Simulation summary

rutile SnO₂ (#136), In–In defect pair (In_Sn–In_Sn), charge +1, spin 3/2, about C1 symmetry, nucleus: Sn with 6 O at 2.01 to 2.16 Å, 5.17 Å from the atom with the most spin; DD-PBE0 on HSE06 geometries (remark: a lower, rearranged state exists; a state with opposed spins is lower; the ground state is unsure; the isotropic part lacks core polarization); isotropic ¹¹⁹Sn hyperfine coupling constant A_iso 39.7 MHz; anisotropic part (A∥ − a)/2 of the ¹¹⁹Sn hyperfine interaction 1.91 MHz